Computed values

arsenic(III) oxide in Pnn2
functional: r2SCAN meta-GGA
calculated least direct gap: 2.62 eV
measured: As2O3 (monoclinic, P21/c): band gap 4.0 eV

In1 O5 Pa1 Rb2 in Ima2
functional: r2SCAN meta-GGA
calculated least direct gap: 2.76 eV